Formula  Space group  Functional  Energy separation between the two highest valence bands [eV]
C₁₃H₁₂ClN₃O₃S  P1̄  r2SCAN+rVV10  0.07